Calculated properties

compound & symmetry & system & method & remark & theoretical band gap E_g [eV] \\
\hline
Pb2SSe5Sn4 & Cm & -1% axial strain in the [001] direction & HSE06@PBE & doubtful: the step to a band edge, which was taken from another method's bands, may not hold here & 0.3 \\